Calculated properties

LAK on r2SCAN geometries gives an In atom (bonded to 5 O; to 6 O without the defect; 2.46 Å from the defect) at interstitial H (charge -1; as H on metal; nearest metals Ga at 1.6 Å, In at 2.5 Å, In at 2.5 Å, Zn at 2.6 Å and Ga at 2.6 Å) in amorphous InGaZnO4 with a low mass density of 5.53 g cm⁻³ (remark: such values missed their lab check, which had only other elements; a learned potential made the glass; usually not the lowest form at this charge) a ¹¹⁵In nuclear quadrupole coupling constant (C_Q) of -231 MHz.

HSE06 hybrid DFT gives defect complex of an oxygen vacancy and an added hydrogen atom near the a-Al2O3/a-InGaZnO4 heterointerface (z = 0.2 Å into amorphous InGaZnO4, with z = 0 at interface 1) (remark: one site in one model; shallow levels aren't counted; the passivant doesn't stay bonded at the defect; its depth differs with its charge) an equilibrium charge state for E_F = E_VBM of a-InGaZnO4 of 3 e and a stable defect charge for the Fermi level at the bottom of the conduction band of amorphous InGaZnO4 of 1 e.

r2SCAN meta-GGA predicts that H interstitial in a stack of amorphous SiO2 between two TaN(001) electrodes with 4.0 more O per nm² (at interface 1, 1.6 Å away from the last atomic plane of the electrode, 8.0×10¹³ cm⁻²) (remark: one site in one model) has a Bader electron transfer from the defect to the electrode of -0.33, a distance from the H atom to its nearest bonded neighbour, Ta of 1.76 Å and a QTAIM atomic charge of H of -0.46 e.

PBE0-D3(BJ)/SMD//B3LYP-D4 gives the scission of the Si-N bond of Si(NH2)(OH)2-NH2 (a Si3N4 model cluster) by OH⁻ in aqueous solution (associative attack at 1 molar etchant, with 3 more water molecules included explicitly) (remark: this method missed its lab check) a complexation free energy at 25 °C (reactant complex minus separated reactants) of -2.7 kJ/mol, a free energy of TS1 (Si–O formation with H transfer) relative to the isolated reactants at 25 °C of 51.4 kJ/mol, a G(first intermediate, adduct) − G(separated reactants) at 25 °C of 25.7 kJ/mol, a Gibbs free energy of the second transition state (H transfer) relative to the separated reactants at 25 °C of 33.8 kJ/mol, a ΔG(separated reactants → adduct Int2) at 25 °C of 12.7 kJ/mol and a Gibbs energy ΔG of transition state 3 (hydrogen transfer step) with respect to infinitely separated reactants at 25 °C of 18.6 kJ/mol.

HSE06 on r2SCAN geometries gives a Ga atom (neighbours O at 1.89, 1.90, 1.92 and 2.05 Å; H at 1.71 Å; nearest metal Ga at 3.09 Å; 1.71 Å from the defect) at interstitial H (charge -1; as H on metal; nearest metals Ga at 1.7 Å, In at 2.0 Å, Ga at 3.3 Å, In at 3.3 Å and In at 3.4 Å) in amorphous indium-gallium oxide (1:1 In:Ga) (remark: such values missed their lab check; a learned potential made the glass; usually not the lowest form at this charge) a NQCC C_Q for Ga-71 of 18.1 MHz and an asymmetry parameter η of the electric field gradient tensor of 0.67.

rev-vdW-DF2 gives Mo_5 on bare Si(100)-p(2×2) with tilted (buckled) dimers (most stable cluster geometry obtained, surface reaction not included) (remark: the same calculation in r2SCAN+rVV10 missed its lab check; an atom lies within the surface; rests on an intact structure that is metastable against reacting with the surface; a cluster reacted with the surface in this method; the flat form isn't level) a binding energy per atom relative to isolated adatoms (positive = bound) of 0.49 eV, a formation energy per metal atom (reference: bulk metal) of 1.29 eV, a per-atom atomization energy of the supported cluster, to free atoms and the bare surface of 5.47 eV and a ΔE of fission into supported clusters of size 3 and 2 of 1.17 eV.

harmonic transition-state theory on RPBE//rev-vdW-DF2 gives the reaction SiH2I2* → SiHI2* + H* on Si-terminated NiSi2(111) a log10 of the reverse reaction rate per site in s⁻¹ at unit coverages and 300 °C of 0.6 and a base-10 logarithm of the reactive sticking coefficient at 300 °C of -12.2.

r2SCAN on r2SCAN+rVV10 geometries gives a surface Al atom (bonded to 3 O, and to O of the adsorbate; 0.5 Å above the adsorbate-free surface's top heavy atom) beside reacted EtCOOH (split into C3H5O2 (on Al) and H (on O)) on pristine (0001) facet of α-phase Al2O3 (at a coverage of 0.73/nm²) (remark: other products may be lower) a Q_Bader of Al (ground state) of 2.49 e and a q_Bader(Al) with the core hole (hole charge included) of 2.98 e.

r2SCAN + harmonic transition-state theory predicts that H_{i} migration in zirconium disilicide (ZrSi2) (No. 63) (without tunneling correction, fastest diffusion direction [100]) (remark: not checked against measurements; most of the impurity would be trapped at vacancies, so a measured diffusivity would be lower) has a log10 of the diffusion coefficient in m²/s at 100 °C of -10.5, a log10 of the diffusion coefficient in m²/s at 400 °C of -8.5, a log10 of the diffusion coefficient in m²/s at 800 °C of -7.6, an activation energy for diffusion from the Arrhenius slope at 400 °C of 0.33 eV and a base-10 logarithm of the Arrhenius prefactor for diffusion in m²/s at 400 °C of -6.0.

DFT (PBEsol) predicts that an unsupported nanowire of diameter 1.05 nm with its axis along [0001], made of cobalt (Co) (No. 194) (temperature 300 K, axial current flow, 33 atoms in the 1D unit cell) (remark: not checked against measurements; a lower magnetic state may have been missed; the k-mesh may miscount a channel) has a conductance in the ballistic limit (Fermi energy shifted by -0.2 eV) of 8.40 G₀, a conductance in the ballistic limit (Fermi energy shifted by -0.1 eV) of 9.41 G₀, a conductance in the ballistic limit (Fermi energy shifted by +0.1 eV) of 9.47 G₀ and a conductance in the ballistic limit (Fermi energy shifted by +0.2 eV) of 9.71 G₀.

r2SCAN meta-GGA gives the F-Zr pair (F_{i}–Zr_{Si}) in α-quartz silica (charge -1, atom: Zr with 4 O at 1.97 to 2.02 Å and 1 F at 2.01 Å, part of the defect) a QTAIM atomic charge of Zr in the ground state of 2.68 e.

r2SCAN+rVV10 gives one triplet O2 molecule in borophosphosilicate glass (Si28B6P4O75, B:P:Si = 3:2:14) (at rest in the lowest-energy site of one cell, centered 3.01 Å from the nearest atom of the pristine glass, shortest O–O contact 2.91 Å) (remark: the glass is a bond-switching model; the search can miss sites where the gas takes an electron or reacts) a net Bader charge on the molecule of -0.02 e, an on-molecule spin as a fraction of the free-molecule spin (S/S_free) of 0.99, a bond length of the molecule of 1.223 Å, a maximum displacement d_max of any glass atom of 0.05 Å and a host strain energy of 0.00 eV.